Calculated properties

Task: estimate the HSE06-D3(BJ)//r2SCAN+rVV10 result for the reaction O-SiCl3* + H2 → O-SiHCl2* + HCl (co-reactant's ligand exchange; following O-H* + SiCl4 → O-SiCl3* + HCl; the grafted Si is bonded to one O of the surface) on α-cristobalite SiO2(101) with 4.9 single silanols per nm² (1.63 nm² cell) (remark: r2SCAN+rVV10 missed its lab check on barriers).
Answer: transition-state energy above the adsorbed reactants 2.21 eV, TS energy relative to isolated reactants 2.12 eV, reverse energy barrier from the product state before desorption 1.54 eV and overall kinetic barrier (largest E_later − E_earlier over all pairs of states, counting desorption) 2.21 eV